With rev-vdW-DF2, we obtain for Mo(CH2CHCH2)Cp(CO)2 adsorbed on Mo(111) (remark: this method missed its lab check on binding energies; some starts fell apart, so it may be short-lived) a ΔG of adsorption at 200 °C and a pressure of 10 Pa, harmonic adsorbate model of -3.42 eV, a ΔG of adsorption at 300 °C and a pressure of 10 Pa, harmonic adsorbate model of -3.07 eV and a ΔG of adsorption at 400 °C and a pressure of 10 Pa, harmonic adsorbate model of -2.73 eV.